DFT results

Within r2SCAN+D4+SOC, a neutral Ag-on-In antisite in Au8Ag3In2 (Cmmm) (26-atom cell, from the pure elements) (remark: doubtful: it includes the strain energy of another functional's geometry) is found to have a defect formation energy of 0.8 eV.

Within HSE06 hybrid DFT, a neutral O interstitial defect (O_i) in Al4CuRu3 (#123) (32-site supercell, all Δμ = 0 relative to the elemental phases) (remark: doubtful: it includes the strain energy of another functional's geometry) is found to have a defect formation energy of -0.9 eV.

A neutral Ca-on-Al antisite (Ca_Al) in AlPt2CaGe (#129) (30-site supercell, all Δμ = 0 relative to the elemental phases) was studied in N12 (remark: doubtful: it includes the strain energy of another functional's geometry), where its defect formation energy equals 1.4 eV.

Within r2SCAN meta-GGA, a neutral Y vacancy defect (Vac_Y) in NiIrY2 (#225) (32-site supercell, all Δμ = 0 relative to the elemental phases) is found to have a defect formation energy of 3.3 eV.